First-principles data

## InS in R-3m, +3% shear strain between [11-20] and [0001]
r2SCAN+D3(BJ) results
min. optical phonon freq. at Γ (imag. as negative): 47.17 cm⁻¹

## CaHfO<sub>3</sub> in C2/m, no. 12
r²SCAN results
min. optical phonon freq. at Γ (imag. as negative): 114.4 cm⁻¹
mean clamped-ion dielectric constant: 3.640
static refractive index n(0) averaged over directions: 1.908